Calculations on the Σ7(321)[-111] symmetric tilt GB of CsCl-type RuAl with Cl replacing Ru (1.0 solute atoms/nm²) with RPBE (remark: not checked against measurements) yield a segregation energy relative to the equivalent site in bulk RuAl (negative if bound), most stable site of -1.56 eV.